DFT results

Formula  Case  Functional  Si–O distance for the 2 nearest O atoms among the neighbors of Si and of its initial site [Å]  Si–O stretching force constant for the 2 nearest O atoms among the neighbors of Si and of its initial site [eV/Å²]  Silicon–oxygen separation (3rd closest O atom neighbouring Si or its initial position) [Å]  k_stretch(Si–O) for the 3rd closest O to Si among those adjacent to it or to its initial site [eV/Å²]  Silicon–oxygen separation for the 4th closest O in the combined coordination environment of Si and its unrelaxed site [Å]  Si–O stretching force constant for the 4th nearest O among the neighbors of Si and of its initial site [eV/Å²]
bixbyite In2O3  Si_O, q = +4, off-site relaxation to a geometry resembling Si_i + neighboring vacancy  PBEsol  1.63  24.6  1.66  21.6  1.67  20.1